Calculated properties

Compound	Symmetry	Case	Method	WF [eV]	experiment
Zr5Ir3Si	P63/mcm	(11-22) surface, another cut	r2SCAN meta-GGA	3.9	-
(10-1)-oriented RhOF surface	P2_1/c	-	r2SCAN meta-GGA	5.8	-
GeAs	I4mm	(100) surface	r2SCAN meta-GGA	4.8	-
(001)-oriented CsLiIr4Si4 surface	P4/mmm	-	DFT (PBE)	1.1	-
(100)-oriented rock-salt lanthanum monotelluride surface	Fm-3m	-	DFT (PBE)	2.9	-
(11-20)-oriented Chevrel-phase TlMo6S8 surface	-	-	r2SCAN meta-GGA	5.1	-
(110)-oriented half-Heusler LuPtBi surface	-	-	r2SCAN+rVV10	3.8	-
(0001)-oriented K2Pd7Sb2 surface	P321	-	r2SCAN+rVV10	2.5	-
Hf3Rh4Cd2	I4/mmm	(001) surface	r2SCAN+rVV10	3.2	-
(110)-oriented LiCuSb surface	F-43m	-	r2SCAN meta-GGA	4.4	-
(01-11)-oriented Pt2In3 surface	P-3m1	-	DFT (PBE)	4.2	-
(101)-oriented YThH4 surface	P4/mmm	-	r2SCAN+rVV10	2.8	-
(211)-oriented LuPt surface	Pm-3m	-	r2SCAN+rVV10	3.4	-
LaPtGe	Pnma	(101) surface	r2SCAN meta-GGA	2.7	-
(11-20)-oriented hcp yttrium surface	-	-	r2SCAN meta-GGA	3.0	Y (P63/mmc): work function = 3.07 eV (thermionic)
(001)-oriented YZrBi surface	P4/nmm	-	DFT (PBE)	2.5	-
(10-12)-oriented YAl2Ge2 surface	P-3m1	-	DFT (PBE)	4.2	-
LiLu2Ru	Fm-3m	(111) surface	r2SCAN meta-GGA	2.8	-
(001)-oriented ThOs2Si2 surface	I4/mmm	terminated at a different atomic plane	r2SCAN meta-GGA	2.4	-
(100)-oriented rock-salt vanadium mononitride surface	-	-	r2SCAN+rVV10	3.6	VN (Fm-3m): work function = 3.56 eV
Mo2N (dimolybdenum nitride)	I4_1/amd	(211) facet	r2SCAN+rVV10	4.2	Mo2N (phase not stated): work function = 5.33 eV
ThGeSe	P4/nmm	(001) surface	r2SCAN+rVV10	4.2	-
(001)-oriented ThZr3Bi surface	I4/mmm	-	r2SCAN+rVV10	2.6	-
(10-10)-oriented BaIn2As2 surface	P6_3/mmc	-	r2SCAN+rVV10	3.2	-
(100)-oriented half-Heusler lanthanum platinum bismuthide surface	-	-	DFT (PBE)	3.7	-
(010)-oriented SrNiGa2 surface	Cmcm	ISPIN = 1	r2SCAN meta-GGA	2.1	-
(001)-oriented CsCeRh5As2 surface	P4/mmm	-	DFT (PBE)	1.2	-
(101)-oriented BaMg2Si2 surface	I4/mmm	-	r2SCAN meta-GGA	1.9	-
DyCoSi	Pnma	(101) surface	r2SCAN meta-GGA	2.9	-
L12 La3In	Pm-3m	(111) surface	DFT (PBE)	3.0	-
(111)-oriented BaPtTl surface	P4/nmm	-	r2SCAN meta-GGA	2.9	-
(10-10)-oriented RuB2S3 surface	P6_322	-	r2SCAN meta-GGA	4.8	-